Computed values

r2SCAN+rVV10 run on Ge(111) with a single hydrogen atom chemisorbed on each first-layer germanium atom, etch step (*Ge)Ge(OH)3 + HF(g) → *GeH + GeF(OH)3(g) (HF breaking the last Ge-Ge back bond), 1.25 nm² cell finished: change in the cell's outward dipole (at the transition state, from the surface before the step) = -0.16 e Å, Hirshfeld charge of the reacting F atom (at the transition state) = -0.24 e, Hirshfeld charge of the reacting H atom (at the transition state) = 0.01 e, change in the cell's outward dipole (after the step, with any gaseous product gone, from the surface before the step) = 0.08 e Å